Simulation summary

Calculations on the band of the bend of CH bonded to two C and Hf (mixed with the Si-O stretch of OH bonded to Si; the 4th highest in wavenumber of 5 such; 5 modes per cell) at the reacting site after the step O-Hf(C5H5)2Cl* + H2O → O-Hf(C5H5)2(OH)* + HCl (earlier: HfCp2Cl2 binds at O-H and loses Cl as HCl) on (101)-oriented alpha-cristobalite SiO2 with 4.9 Q3 Si-OH surface sites per nm² (1.6 nm² cell) with DFT-PBEsol (remark: not checked against measurements; another conformer than in r2SCAN+rVV10; the product may have lower forms) yield an IR intensity per cell from the dynamic dipole normal to the surface of 36 km/mol.

Calculations on silver hopping between interstitial positions in HfSiO4 (I4_1/amd) (path: the lowest for long-range travel along one line, charge 0) with DFT-PBEsol (remark: a rival form or path lies close; the supercell may bias an open shell's anisotropy; not checked against measurements) yield a lowest principal component of the activation elastic dipole tensor, transition state minus the orientation average of the ground state (positive if the crystal expands) of -3.7 eV, an intermediate principal value of the saddle-point elastic dipole tensor relative to the orientation-averaged ground state (positive = expansive) of 0.3 eV and a ΔP_max, largest principal elastic dipole of the transition state after subtracting the orientation-averaged ground-state dipole (positive for dilatation of the crystal) of 2.0 eV.